scalar-relativistic PBE0 predicts that a neutral Be atom interacting with a neutral Mn atom in vacuum (lowest-energy spin-unrestricted solution found) (remark: unlike r2SCAN's) has a twice the total spin projection (2S_z) at 0.8 Å of 3.
scalar-relativistic r2SCAN gives an isolated pair of neutral Ne and Tc atoms (lowest electronic state found, spin-unrestricted) a twice the total spin projection (2S_z) at 0.5 Å of 3, a twice the total spin projection (2S_z) at 0.6 Å of 1, a twice the total spin projection (2S_z) at 0.7 Å of 1, a twice the total spin projection (2S_z) at 0.8 Å of 1, a twice the total spin projection (2S_z) at 0.9 Å of 1 and a twice the total spin projection (2S_z) at 1 Å of 1.
scalar-relativistic Hartree-Fock gives a neutral P atom interacting with a neutral Cs atom in vacuum (lowest-energy spin-unrestricted solution found) (remark: unlike r2SCAN's) a twice the total spin projection (2S_z) at 0.6 Å of 4.
scalar-relativistic r2SCAN predicts that a neutral Br atom interacting with a neutral Hf atom in vacuum (lowest-energy spin-unrestricted solution found) has a twice the total spin projection (2S_z) at 0.8 Å of 1, a twice the total spin projection (2S_z) at 0.9 Å of 1, a twice the total spin projection (2S_z) at 1 Å of 1, a twice the total spin projection (2S_z) at 1.1 Å of 1, a twice the total spin projection (2S_z) at 1.2 Å of 3 and a twice the total spin projection (2S_z) at 1.3 Å of 3.
scalar-relativistic r2SCAN predicts that a neutral O atom interacting with a neutral K atom in vacuum (lowest-energy spin-unrestricted solution found) has a twice the total spin projection (2S_z) at 0.1 Å of 3, a twice the total spin projection (2S_z) at 0.125 Å of 3, a twice the total spin projection (2S_z) at 0.15 Å of 3, a twice the total spin projection (2S_z) at 0.2 Å of 3, a twice the total spin projection (2S_z) at 0.25 Å of 3 and a twice the total spin projection (2S_z) at 0.3 Å of 3.
scalar-relativistic r2SCAN predicts that a neutral V atom interacting with a neutral Tc atom in vacuum (lowest-energy spin-unrestricted solution found) has a twice the total spin projection (2S_z) at 1.6 Å of 0.00.
scalar-relativistic LDA gives a neutral Rh atom interacting with a neutral Cs atom in vacuum (lowest-energy spin-unrestricted solution found) (remark: unlike r2SCAN's) a twice the total spin projection (2S_z) at 0.7 Å of 2.
scalar-relativistic Hartree-Fock gives an isolated pair of neutral Ga and Zr atoms (lowest electronic state found, spin-unrestricted) (remark: unlike r2SCAN's) a twice the total spin projection (2S_z) at 1.8 Å of 5.
scalar-relativistic ωB97M-V predicts that an isolated pair of neutral W and Tl atoms (lowest electronic state found, spin-unrestricted) (remark: unlike r2SCAN's) has a twice the total spin projection (2S_z) at 1.1 Å of 1.
scalar-relativistic r2SCAN gives a neutral Tc atom interacting with a neutral Os atom in vacuum (lowest-energy spin-unrestricted solution found) a twice the total spin projection (2S_z) at 0.4 Å of 3, a twice the total spin projection (2S_z) at 0.45 Å of 5, a twice the total spin projection (2S_z) at 0.5 Å of 5, a twice the total spin projection (2S_z) at 0.6 Å of 5, a twice the total spin projection (2S_z) at 0.7 Å of 5 and a twice the total spin projection (2S_z) at 0.9 Å of 3.
scalar-relativistic Hartree-Fock predicts that an isolated pair of neutral Pd atoms (lowest electronic state found, spin-unrestricted) (remark: unlike r2SCAN's) has a twice the total spin projection (2S_z) at 0.45 Å of 8, a twice the total spin projection (2S_z) at 0.5 Å of 6, a twice the total spin projection (2S_z) at 1.2 Å of 6, a twice the total spin projection (2S_z) at 1.3 Å of 4 and a twice the total spin projection (2S_z) at 2.4 Å of 0.00.
scalar-relativistic ωB97M-V predicts that a neutral Se atom interacting with a neutral Ta atom in vacuum (lowest-energy spin-unrestricted solution found) (remark: unlike r2SCAN's) has a twice the total spin projection (2S_z) at 1.4 Å of 1.